DFT results

With r²SCAN+rVV10, we obtain for InSe2 in C2/m a calculated band gap Eg of an isolated single layer of 0.87 eV.